{"compound": "bare Cu(100)", "system": "surface Cu atom (bonded to H and 8 Cu, and to Si of the adsorbate; 0.1 Å above the adsorbate-free surface's top heavy atom) beside reacted SiH2Cl2 (split into ClH2Si (on Cu) and Cl (on Cu)), coverage 0.99 per nm²", "method": "RPBE ΔSCF on r2SCAN+rVV10 geometries", "remark": "its lab check passed, but had no case like this; other products may be lower", "Cu 2p3/2 BE (vs. EF, one-point calibration to experiment) [eV]": 933.01, "Cu 2p3/2 CLS relative to the substrate component [eV]": 0.20}